Computed values

Calculations on Pd2Se2TeS (space group P21) with revTPSS (remark: doubtful: the cell and its end members may not have kept one structure) yield a ΔE_mix vs. Pca21 PdSeS and Pca21 PdSeTe of 37.21 meV atom⁻¹.